Simulation summary

ScGaO3 in Cm, No. 8; DFT-PBEsol; mass density: 4.614 g/cm3; average nearest-neighbour interatomic distance: 1.922 Å; unit cell dimension a: 12.66 Å; cell parameter along the b axis: 3.168 Å; lattice parameter c: 6.037 Å; β (conventional cell): 104.8 °
ordered Nb0.5Ta0.5CrN in P4mm, No. 99; DFT-PBE (remark: doubtful); mass density: 10.02 g/cm3; average nearest-neighbour interatomic distance: 2.084 Å; unit cell dimension a: 3.020 Å; lattice parameter c: 7.376 Å; average distance from the Ta site to its 5 nearest neighbors: 2.188 Å
silver chloride in P6_3mc, No. 186; DFT-PBEsol; mass density: 4.679 g/cm3; average nearest-neighbour interatomic distance: 2.542 Å; unit cell dimension a: 4.196 Å; lattice parameter c: 6.672 Å; min. NN distance for Ag: 2.542 Å [measured: AgCl (Fm-3m): density 5.56 g/cm³ (single crystal, 293 K)]
Cu4MgS4Se in R3m, No. 160; DFT-PBEsol; mass density: 4.364 g/cm3; average nearest-neighbour interatomic distance: 2.249 Å; unit cell dimension a: 3.704 Å; lattice parameter c: 46.65 Å; average distance from the Cu site to its 4 nearest neighbors: 2.269 Å
GaSc2N3 in Immm, No. 71; DFT-PBEsol; mass density: 5.249 g/cm3; average nearest-neighbour interatomic distance: 2.167 Å; unit cell dimension a: 3.107 Å; cell parameter along the b axis: 4.459 Å; lattice parameter c: 9.209 Å; average distance from the Ga site to its 6 nearest neighbors: 2.180 Å
SnTaSr2O6 in Fm-3m, No. 225; DFT-PBE; mass density: 6.429 g/cm3; average nearest-neighbour interatomic distance: 2.208 Å; unit cell dimension a: 8.386 Å; average distance from the Ta site to its 6 nearest neighbors: 1.993 Å
GeSiN2O in Cm, No. 8; DFT-PBEsol; mass density: 3.748 g/cm3; average nearest-neighbour interatomic distance: 1.712 Å
FeCo in P-6m2, No. 187; DFT-PBEsol; mass density: 9.701 g/cm3; average nearest-neighbour interatomic distance: 2.386 Å; unit cell dimension a: 2.422 Å; lattice parameter c: 3.866 Å; average distance from the Co site to its 12 nearest neighbors: 2.404 Å [measured: FeCo (phase not stated): density 8.3 g/cm³ (Permendur, nominal 50% Co)]
TaTi4C5 in I4/mmm, No. 139; DFT-PBEsol; mass density: 7.081 g/cm3; average nearest-neighbour interatomic distance: 2.133 Å; unit cell dimension a: 3.064 Å; lattice parameter c: 21.61 Å; average distance from the Ti site to its 6 nearest neighbors: 2.162 Å
Ti2LuCsO6 in Amm2, No. 38; DFT-PBE; mass density: 6.108 g/cm3; average nearest-neighbour interatomic distance: 1.988 Å; unit cell dimension a: 7.648 Å; cell parameter along the b axis: 5.787 Å; lattice parameter c: 6.138 Å; average distance from the Cs site to its 20 nearest neighbors: 3.248 Å
Al2ScBAs4 in P3m1, No. 156; DFT-PBE; mass density: 3.810 g/cm3; average nearest-neighbour interatomic distance: 2.355 Å; unit cell dimension a: 3.903 Å; lattice parameter c: 13.53 Å; As-site bond distance averaged over the first neighbor shell: 2.416 Å
GaNbCGe in P3m1; DFT-PBEsol; mass density: 6.451 g/cm3; average nearest-neighbour interatomic distance: 2.156 Å; unit cell dimension a: 3.184 Å; lattice parameter c: 14.49 Å; Nb-site bond distance averaged over the first neighbor shell: 2.533 Å
HgCsBr3 in P6_3/mmc, No. 194; DFT-PBEsol; mass density: 5.513 g/cm3; average nearest-neighbour interatomic distance: 3.015 Å; unit cell dimension a: 7.635 Å; lattice parameter c: 6.841 Å; min. NN distance for Hg: 2.814 Å
beta-germanium nitride; DFT-PBE; mass density: 5.104 g/cm3; average nearest-neighbour interatomic distance: 1.854 Å; unit cell dimension a: 8.130 Å; lattice parameter c: 3.114 Å; average distance from the Ge site to its 4 nearest neighbors: 1.857 Å [measured: a = 8.032, c = 3.078 Å (β); Ge3N4 (phase not stated): density 5.24 g/cm³ (298 K)]
ordered Ge0.75Si1.25C in P3m1, No. 156; DFT-PBEsol; mass density: 3.965 g/cm3; average nearest-neighbour interatomic distance: 1.989 Å; unit cell dimension a: 3.154 Å; lattice parameter c: 19.76 Å; Ge-site bond distance averaged over the first neighbor shell: 2.714 Å
ordered In0.5Al1.5O3 in R-3, No. 148, R3 atomic arrangement with 12% mixed pairs; DFT-PBEsol; mass density: 5.073 g/cm3; average nearest-neighbour interatomic distance: 1.891 Å; unit cell dimension a: 4.943 Å; lattice parameter c: 27.08 Å
ZrO2 in Pbca; DFT-PBE; mass density: 5.019 g/cm3; average nearest-neighbour interatomic distance: 2.068 Å; unit cell dimension a: 5.597 Å; cell parameter along the b axis: 10.01 Å; lattice parameter c: 5.820 Å; average distance from the Zr site to its 6 nearest neighbors: 2.116 Å [measured: ZrO2 (phase not stated): density 5.8 g/cm³ (ceramic, 298 K)]
CuLi3 in Pm-3m, No. 221; DFT-PBE; mass density: 2.314 g/cm3; average nearest-neighbour interatomic distance: 2.776 Å; unit cell dimension a: 3.927 Å; average distance from the Li site to its 12 nearest neighbors: 2.776 Å
AuCu3Br4 in I4/mmm, No. 139; DFT-PBE; mass density: 6.912 g/cm3; average nearest-neighbour interatomic distance: 2.669 Å; unit cell dimension a: 5.452 Å; lattice parameter c: 11.43 Å; average distance from the Cu site to its 6 nearest neighbors: 2.744 Å
AgLiF2 in I-42d, No. 122; DFT-PBEsol; mass density: 5.105 g/cm3; average nearest-neighbour interatomic distance: 1.975 Å; unit cell dimension a: 5.328 Å; lattice parameter c: 7.004 Å; min. NN distance for Ag: 2.349 Å
antifluorite potassium selenide; DFT-r2SCAN; mass density: 2.301 g/cm3; average nearest-neighbour interatomic distance: 3.327 Å; unit cell dimension a: 7.684 Å; average distance from the Se site to its 8 nearest neighbors: 3.327 Å [measured: density 2.29 g/cm³, a = 7.692 Å (antifluorite)]
Sn2LaKSe6 in P4/mmm, No. 123; DFT-PBEsol; mass density: 5.151 g/cm3; average nearest-neighbour interatomic distance: 2.841 Å; unit cell dimension a: 5.123 Å; lattice parameter c: 10.92 Å; average distance from the Se site to its 2 nearest neighbors: 2.714 Å
GdBiV2O8 in I-4m2; DFT-PBE; mass density: 5.721 g/cm3; average nearest-neighbour interatomic distance: 1.836 Å; unit cell dimension a: 7.342 Å; lattice parameter c: 6.420 Å; average distance from the Bi site to its 8 nearest neighbors: 2.462 Å
FeB2N3 in R32, spins alternating (10-10) planes; DFT-PBEsol; mass density: 3.793 g/cm3; average nearest-neighbour interatomic distance: 1.509 Å